Calculated properties

We ran r2SCAN on monoclinic NbTi₂ZrN₄ (P2/m) and found that its resistivity × MFP, worst axis is 8.53 ×10⁻¹⁶ Ω m². We ran r2SCAN on tetragonal Pd₁₄ScTe (P4/mmm) and found that its bare intraband plasma frequency ħω_p is 3.06 eV, its minimum Drude plasma frequency over polarization directions is 2.80 eV, its quasi-static Q_LSPR (−ε_1/ε_2) at 633 nm is 0.43, its solar absorptivity of the opaque material is 34 %, its T_vis of a 10 nm film is 24 % and its spectral extent of optical hyperbolicity is 0.00 eV. When orthorhombic Rh₂CeSi (Cmcm) is calculated with r2SCAN (remark: metallic, and in good metals electrons carry most of the heat), the B/G is 2.69, the longitudinal wave speed c_L is 4.88 km s⁻¹, the transverse elastic wave velocity v_t is 2.43 km s⁻¹, the average sound velocity is 2.73 km s⁻¹, the Debye characteristic temperature is 308 K and the minimum lattice thermal conductivity is 0.78 W m⁻¹ K⁻¹. When Pd2Pt3Ga2 (C2/m) is calculated with r2SCAN, the intensity reflection coefficient at 450 nm is 55 %, the intensity reflection coefficient at 550 nm is 60 %, the intensity reflection coefficient at 633 nm is 61 % and the intensity reflection coefficient at 650 nm is 62 %.